DFT results

rhombohedral germanium telluride (R3m, rhombohedral), polar rhombohedral structure, in shear on (01-1-1) along [10-11], other stresses relaxed by r²SCAN -> lowest phonon frequency on a small supercell's q-grid at shear strain γ = 3.9% (zone-center acoustic modes omitted, negative for an unstable mode) 1.48 THz